## hexagonal AlScLa<sub>2</sub>O<sub>6</sub> (#187)
TASK results
computed smallest direct gap: 2.895 eV